| crystal | system | theory | remark | k_t^2 [%] |
|---|---|---|---|---|
| wurtzite GaN with 50% Sc on the cation sublattice | (0001) thin film under +3% biaxial strain, one quasirandom Ga24Sc24N48 supercell | r²SCAN | not checked against measurements | 41.1 |